PET-MAD-S 1.6 (machine-learned potential) gives TiN (biaxially strained by +2% in the (111) plane) an energy relative to the unstrained structure of 10.02 meV per atom and a mean in-plane stress (negative in compression) of 8.328 GPa.
LDA+U gives hexagonal TlCoCl₃ [P6₃/mmc] (ε_biax = -2.4% in the (10-10) plane, all other strains zero) a highest spin magnetic moment among all atomic sites of 2.531 Bohr magnetons.
PBEsol+U gives monoclinic LiCuIn₂TeSe₃ [Cm] (remark: doubtful: it includes the strain energy of another functional's geometry) an E_mix (ref. LiCuIn₂Te₄ and LiCuIn₂Se₄, both I-42m) of 6.479 meV per atom.
PBEsol predicts that tetragonal CaPdAlSi₂ [I-4m2] has a bulk elastic modulus of 102 GPa.
PBEsol+SOC gives hexagonal Nb₃Co₂Al₃ [P-62m] (at the lattice parameters of Nb₃Co₂In₃) a magnetic moment per atom of 0.2 Bohr magnetons per atom.
LDA predicts that Ti2W [C2/m] has a DOS within ~0.2 eV of EF of 1.536 states/eV per atom.
SevenNet-0+D3(BJ) (machine-learned potential) predicts that monoclinic ordered Hf₀.₅Zr₀.₅S₂ [P2/m] (uniaxially strained by -3% along [010]) has a volume per atom of 21 Å3/atom.
r2SCAN-L predicts that orthorhombic Au₂CuAl [Cmmm] (remark: doubtful: it includes the strain energy of another functional's geometry) has a formation enthalpy of -0.2 eV/atom.
PBEsol predicts that orthorhombic ordered Si₀.₅Ge₀.₅ [Pmma] has a vL (polycrystal) of 6.303 km s⁻¹, a polycrystalline transverse sound velocity of 3.783 km s⁻¹ and a Debye temperature from elastic constants of 449.7 K.
HSE06 predicts that orthorhombic ZrTiHf₂O₈ [Immm] (at the lattice parameters of ZrTiGe₂O₈) has a calculated band gap of 4.6 eV.
MS1 predicts that cubic TaPtCu₄ [F-43m] has a DOS within ~0.2 eV of EF of 0.518 states/eV per atom.
TM predicts that orthorhombic TiAgB [Cmcm] (biaxially strained by -1.2% in the (100) plane) has a calculated band gap of 0.0 eV.